Simulation summary

[r²SCAN] SrGa2P2 (space group P2/m): mean Bader charge (Sr) = 1.44 e, mean Bader charge (Ga) = 0.60 e, mean Bader charge (P) = -1.31 e